When Nb/Ni(100), single adatom at a close-packed step is calculated with RPBE (remark: the adatom is metastable, as it's lower once it enters or rearranges the surface), the distance to the closest Ni atom at the foot of the step is 2.37 Å, the Bader charge at the step's foot is 0.92 e and the magnitude of the Hirshfeld spin moment at the step's foot is 0.35 μ_B.